Calculated properties

crystal  space group  case  functional  remark  result
Co2Ga2GeO8  C2/m  temperature: 300  DFT-HSE06  -  lattice thermal conductivity in its best direction at 300 K by the Boltzmann equation in HSE06 47.96 W/(m K); mean lattice thermal conductivity with one isotope of each element at 300 K by the Boltzmann equation in HSE06 29.27 W/(m K); share of the heat-carrying phonons' scattering that is by four-phonon collisions at 300 K by the Boltzmann equation in HSE06 5.3 %; free path beyond which half of the heat is carried at 300 K by the Boltzmann equation in HSE06 126.6 nm; lattice thermal conductivity along a at 300 K by the Boltzmann equation in HSE06 16.71 W/(m K); lattice thermal conductivity along b at 300 K by the Boltzmann equation in HSE06 47.96 W/(m K)
fluoborite (Mg3(BO3)F3)  -  element: B, hole: whole  r2SCAN, with a whole hole  -  first inflection of the B K edge with a whole hole 192.6 eV; first peak of the B K edge with a whole hole 193.0 eV; cross-section at the first peak of the B K edge with a whole hole 11.519 Mb; tallest peak of the B K edge with a whole hole 193.0 eV
InCr(BO3)2  R-3  (01-12) surface  r2SCAN+U  -  surface energy 1.23 J/m2
hexagonal BaAg4Al  P-6m2, hexagonal  -  DFT-r2SCAN  -  net moment 0.00 μB/atom
VSbO4  P21/m  -  r2SCAN+rVV10  -  net moment 0.00 μB/atom
Al4SnSb2Se  I-42m  temperature: 300  Boltzmann equation in PET-MAD, on a structure that the potential relaxed and DFT didn't  -  share of the lattice thermal conductivity that is tunnelling between modes at 300 K by the Boltzmann equation in a learned potential 0.33 %; share of the heat-carrying phonons' scattering that is by four-phonon collisions at 300 K by the Boltzmann equation in a learned potential 12.3 %; free path beyond which half of the heat is carried at 300 K by the Boltzmann equation in a learned potential 254.1 nm; lattice thermal conductivity along a at 300 K by the Boltzmann equation in a learned potential 22.09 W/(m K); lattice thermal conductivity along b at 300 K by the Boltzmann equation in a learned potential 22.09 W/(m K); lattice thermal conductivity along c at 300 K by the Boltzmann equation in a learned potential 20.09 W/(m K)
rhombohedral Sr2Eu(PO4)2  R-3m, rhombohedral  -  DFT-HSE06  -  theoretical band gap 3.42 eV
monoclinic FeNiSb6  C2/m, monoclinic  -  DFT-r2SCAN  -  net moment 0.00 μB/atom
orthorhombic WMoS4  Pmmn, orthorhombic  temperature: 300  r2SCAN+rVV10  -  lattice thermal conductivity along c at 300 K by the Boltzmann equation in r2SCAN 72.83 W/(m K); rise in the lattice thermal conductivity in r2SCAN with dispersion forces at 300 K with one isotope of each element 11.6 %
rhombohedral LiVCl6(10-14) surface  R-3, rhombohedral  -  r2SCAN+rVV10  may be polar  surface energy 0.24 J/m2
rhombohedral HgBe4Te4Se  R3m, rhombohedral  temperature: 300  Boltzmann equation in r2SCAN  -  mean lattice thermal conductivity at 300 K by the Boltzmann equation in r2SCAN 5.85 W/(m K); lattice thermal conductivity in r2SCAN at 300 K in the worst direction 1.31 W/(m K); ratio of the lattice thermal conductivity in r2SCAN at 300 K in the best direction to that in the worst 6.2; mean width of the phonons, as a share of their frequency, in r2SCAN at 300 K 2.2 %; share of the lattice thermal conductivity that is tunnelling between modes at 300 K by the Boltzmann equation in r2SCAN 1.70 %
monoclinic Cs12Cd13Te22  P2, monoclinic  -  r2SCAN+rVV10  the magnetic order is undecided  net moment 0.01 μB/atom
monoclinic CuGaF4  P21/c, monoclinic  -  r2SCAN+D4  -  net moment 0.00 μB/atom
monoclinic LiVS2  C2/m, monoclinic  -  DFT-r2SCAN  -  bulk modulus 68 GPa
hexagonal Tb2Fe12As7  P-6, hexagonal  -  DFT-r2SCAN  -  shear modulus 41 GPa; Young's modulus 110 GPa
triclinic NaBi3S5  P-1, triclinic  -  r2SCAN+rVV10  -  density 5.74 g/cm³; energy above competing phases 26 meV/atom; cohesive energy 3.31 eV/atom
B2 CuBe  -  spin-orbit: if heavy  DFT-r2SCAN  -  resistivity at 300 K of a square wire 8 nm wide in r2SCAN, with any correction for spin-orbit coupling 9.8 μΩ cm
rhombohedral CrZrV2O6  R3, rhombohedral  -  DFT-r2SCAN  -  net moment 0.20 μB/atom
tetragonal WBO4  I41/amd, tetragonal  temperature: 300, grain: 20  r2SCAN+U  -  share of the heat-carrying phonons' scattering that is by four-phonon collisions at 300 K by the Boltzmann equation in r2SCAN+U 3.0 %; free path beyond which half of the heat is carried at 300 K by the Boltzmann equation in r2SCAN+U 145.4 nm
orthorhombic BaSr4Ti8Sn3O24  Pmm2, orthorhombic  -  SCAN  -  energy of formation -3.11 eV/atom
Y4Ni3ZrO14  Pmna  (101) surface, no spin  r2SCAN+U  may be polar  surface energy 1.41 J/m2
hexagonal KBaBi  P63/mmc, hexagonal  -  r2SCAN+rVV10  -  energy of formation -0.94 eV/atom
tolovkite (IrSbS)  P213  -  DD-r2SCANH with spin-orbit coupling  -  excess of the least direct gap over the band gap by DD-r2SCANH 0.14 eV
orthorhombic Zr3O3N2  Cmcm, orthorhombic  -  DFT-HSE06  -  theoretical least direct gap 4.24 eV; density 5.11 g/cm³; energy above competing phases -12 meV/atom